We ran DFT-r2SCAN on Ag2PbCdCl6 in R3 and found that its lowest Γ-point phonon frequency excluding acoustic modes (imaginary reported as negative) is 39.78 cm⁻¹. When NaLiSeO4 in I-4 is calculated with DFT-r2SCAN, the lowest Γ-point phonon frequency excluding acoustic modes (imaginary reported as negative) is 122.2 cm⁻¹. We ran r2SCAN+rVV10 on orthorhombic OPb in Pnma and found that its lowest Γ-point phonon frequency excluding acoustic modes (imaginary reported as negative) is 16.45 cm⁻¹. When orthorhombic Ba5P4 in Cmce ((001) in-plane biaxial strain of -1.5%) is calculated with DFT-r2SCAN, the lowest Γ-point phonon frequency excluding acoustic modes (imaginary reported as negative) is 30.40 cm⁻¹, the average ε∞ is 8.326 and the n∞ (orientational average) is 2.885.